First-principles data

crystal	symmetry	theory	avg. distance from C to its 4 NNs [Å]
CSi2	Cm	DFT-PBEsol	1.913